Computed values

| Crystal | Space group | Theory | Result |
|---|---|---|---|
| BaIrAl2In2 | Pmc2_1, No. 26 | r²SCAN | density of states within about 0.4 eV of the Fermi level 0.281 states/eV per atom; energy of mixing from BaIrIn4 and BaIrAl4 in the Pmma structure 74.70 meV/atom |
| thallium(I) nitrite | P3_121, No. 152 | PBEsol | hole mass (harmonic mean over directions) 1.304 m_e; shear modulus (Hill average) 10.19 GPa; Young's modulus (Hill average) 27.12 GPa; elastic constant C11 41.76 GPa; elastic constant C12 20.31 GPa; elastic constant C13 18.27 GPa |